DFT results

According to DFT-HSE06, the complex formed by an O dopant on a C site and a H interstitial defect (O_C–H_i) in 4H-SiC (most stable geometry for each charge state) (remark: the pair may not be bound; not checked against measurements) has a ΔE_form at ε_vol = -1.5% (hydrostatic), q = +3, E_F at VBM of 28 meV, a ΔE_form at ε_vol = +1.5% (hydrostatic), q = +3, E_F at VBM of -29 meV, a strain-induced shift in formation energy under -2% in-plane biaxial strain on (001), q = +3, E_F = E_VBM of 253 meV, a change in defect formation energy at -1% strain under uniaxial stress along [100] for charge state +3, most favorable orientation, Fermi level at the VBM of 184 meV and a change in defect formation energy at +1% strain under uniaxial stress along [100] for charge state +3, most favorable orientation, Fermi level at the VBM of 62 meV.

At the ωB97X-D3(BJ) level, the product complex of the gas-phase silylation CoCp2 + SiH4 → Co(SiH3)Cp + CpH (spin-1/2 state) shows a d(H–C) for the bond formed by the reaction of 1.10 angstrom and a Mayer bond order (MBO) of the H–C bond created during the reaction of 0.92.

According to HSE06 on r2SCAN+rVV10 geometries, Sb-substituted Pbca ZrO2 (antipolar orthorhombic), Sb/(all cations) = 18.8%, compensating O vacancy site fraction = 4.69% (fully relaxed Zr26Sb6O61 supercell, one special quasi-random structure) (remark: not checked against measurements; a more distorted form of the stress-free antipolar phase is lower) has a computed E_g (counting any defect levels) of 2.93 eV.

At the harmonic transition-state theory on RPBE//rev-vdW-DF2 level, H loss from SiH2OC(CH3)(CHC(CH3)(O))* to form SiHOC(CH3)(CHC(CH3)(O))* + H* on IrSi(011) (Si-terminated, axis convention b < a < c) shows a 200 °C forward rate constant, log10(k/s⁻¹) of 11.9, a 300 °C forward rate constant, log10(k/s⁻¹) of 12.1, a 400 °C forward rate constant, log10(k/s⁻¹) of 12.3 and a log10(k_rev/s⁻¹) at 300 °C, per site at unit coverages of 10.1.